[PBEsol] Ba2Cu2In (space group Immm): elastic Debye temperature θD = 174.1 K
[PBEsol] SnPbSi2O8 (space group P2/m, no. 10): elastic Debye temperature θD = 598.8 K
[BLYP] ordered Ba0.5Sr0.5F (space group R-3m, no. 166): elastic Debye temperature θD = 215.6 K
[PBEsol] CsCaP (space group P4/nmm): elastic Debye temperature θD = 199.4 K
[PBEsol] Ba2ZnH6 (space group P-3m1): elastic Debye temperature θD = 370.3 K
[PET-OMAD-S (machine-learned potential)] nickel diphosphide (NiP2) (space group Pnnm, no. 58): elastic Debye temperature θD = 525.0 K
[PBEsol] NaIrS2 (space group R-3m, no. 166): elastic Debye temperature θD = 307.5 K
[PBEsol] L12 Ni3Pd: elastic Debye temperature θD = 452.2 K
[PBEsol] Nb2RuCo (space group P4/mmm, no. 123): elastic Debye temperature θD = 317.6 K
[PBEsol] K2Li2SeTe (space group P4mm): elastic Debye temperature θD = 238.2 K
[PBEsol] Ba3Hf2ZrO9 (space group Cmmm, no. 65): elastic Debye temperature θD = 496.8 K
[HSE06] BeHgMg2S4 (space group R3m): elastic Debye temperature θD = 281.0 K
[PET-MAD-S 1.6 (machine-learned potential)] In6AsSb5 (space group Pmm2): elastic Debye temperature θD = 200.4 K
[PBEsol] Li2MgTiSe4 (space group I-4, no. 82): elastic Debye temperature θD = 194.8 K
[PBEsol] ordered Cd0.4Zn0.6S0.8Se0.2 (space group I-4m2, no. 119): elastic Debye temperature θD = 268.8 K
[PBEsol] Ag4Al (space group Immm, no. 71): elastic Debye temperature θD = 247.7 K